First-principles data

[transition-state theory on optB88-vdW//r2SCAN+rVV10 (no better than guessing on published processes)] adsorbate-free Ru(0001) against non-crystalline Si3N4 with 4.3 NH2 and 4.3 NH per square nanometre, initial uptake of tricarbonyl(2,3-dimethylbutadiene)ruthenium after the inhibitor trimethoxy(propyl)silane (100 Pa; a layer with a one-molecule gap in each cell wherever it stays), P_prec = 10 Pa (remark: r2SCAN+rVV10 missed its lab check on sticking probabilities; first steps on ideal surfaces, not a film's selectivity; one patch of a glass that a learned potential made; the slab has a lower form; this approach missed its lab check on selectivity; uptake on Ru(0001) is rough): base-10 logarithm of the uptake rate on Ru(0001) relative to Si3N4 at 150 °C = 14.2, base-10 logarithm of the uptake rate on Ru(0001) relative to Si3N4 at 250 °C = 12.3, base-10 logarithm of the uptake rate on Ru(0001) relative to Si3N4 at 350 °C = 11.0